DFT results

Calculations on the yttrium nitride Y$_2$N (R-3m, no. 166) with r2SCAN+rVV10 yield an interband ε2 (3 eV) of 4.9 and an interband ε2 (5 eV) of 4.9.
With DFT-r2SCAN, we obtain for Pd6GaGe (P4/mmm) an interband ε2 (0.5 eV) of 35, an interband ε2 (0.75 eV) of 28, an interband ε2 (1 eV) of 27, an interband ε2 (1.25 eV) of 39, an interband ε2 (1.5 eV) of 47 and an interband ε2 (2 eV) of 41.
With DFT-r2SCAN, we obtain for the scandium palladium boride ScPdB$_4$ (Pbam, no. 55) an interband ε2 (0.5 eV) of 72, an interband ε2 (0.75 eV) of 36, an interband ε2 (1 eV) of 27, an interband ε2 (1.25 eV) of 18, an interband ε2 (1.5 eV) of 14 and an interband ε2 (2 eV) of 13.
With DFT-r2SCAN, we obtain for ordered Ba$_{0.5}$Ca$_{0.5}$PtZn (P-3m1, no. 164) an interband ε2 (0.5 eV) of 37, an interband ε2 (0.75 eV) of 34, an interband ε2 (1 eV) of 22, an interband ε2 (1.25 eV) of 13, an interband ε2 (1.5 eV) of 16 and an interband ε2 (2 eV) of 18.
With DFT-r2SCAN, we obtain for intermetallic Pd$_3$AuSn$_6$ (R-3m, no. 166) an interband ε2 (3 eV) of 10 and an interband ε2 (5 eV) of 6.1.
Calculations on intermetallic LaAg$_2$Ga (Amm2, no. 38) with DFT-r2SCAN yield an interband ε2 (0.5 eV) of 81, an interband ε2 (0.75 eV) of 55, an interband ε2 (1 eV) of 41, an interband ε2 (1.25 eV) of 34, an interband ε2 (1.5 eV) of 24 and an interband ε2 (2 eV) of 21.
With r2SCAN+rVV10, we obtain for the strontium rhodium bromide Sr$_2$Rh$_2$Br (P6$_3$/mmc, no. 194) an interband ε2 (3 eV) of 7.1 and an interband ε2 (5 eV) of 3.7.
Calculations on CaMg3Al8 (P3m1) with DFT-r2SCAN yield an interband ε2 (0.5 eV) of 210, an interband ε2 (0.75 eV) of 120, an interband ε2 (1 eV) of 67, an interband ε2 (1.25 eV) of 50, an interband ε2 (1.5 eV) of 40 and an interband ε2 (2 eV) of 26.